DFT results

We ran r2SCAN+D4 on rhombohedral AlTe6I3 in R-3c and found that its average volume per atom is 36 A^3/atom.

We ran r2SCAN+U on Li2Ni3O5 in C2/m and found that its enthalpy of formation is -1.4 eV/atom.